DFT results

LDA gives In3Al2P3Sb2 [R3m] (+1.5% shear strain between [11-20] and [0001]) an energy relative to the unstrained cell of 0.496 meV/atom and a shear stress of 0.406 GPa. PET-OMAD-S (machine-learned potential) gives PtCoO2 [R-3m] (+4.5% shear strain between [1-100] and [11-20]) an energy relative to the unstrained cell of 7.114 meV/atom and a shear stress of 4.952 GPa. SevenNet-0 (machine-learned potential) gives BiSbO3 [Pna2_1] (+3% uniaxial strain parallel to [100]) an energy relative to the unstrained cell of 2.147 meV/atom and a uniaxial stress, positive in tension of 1.245 GPa. LDA predicts that BP [P-6m2] (-3% [1-100] uniaxial strain, lateral dimensions fixed) has an energy relative to the unstrained cell of 19.19 meV/atom and a uniaxial stress, positive in tension of -13.50 GPa.